Computed values

Compound  Case  Theory  ⁶⁹Ga nuclear quadrupole coupling eQV_zz/h [MHz]  Voronoi spin population of the atom [electrons]
GaN  In_{Ga}-Vac_{N} complex, charge 0, spin 1/2, about Cs symmetry, nucleus: Ga with 4 N at 1.93 to 1.95 Å, 3.14 Å from the atom with the most spin  r2SCAN on HSE06 geometries  3.03  0.012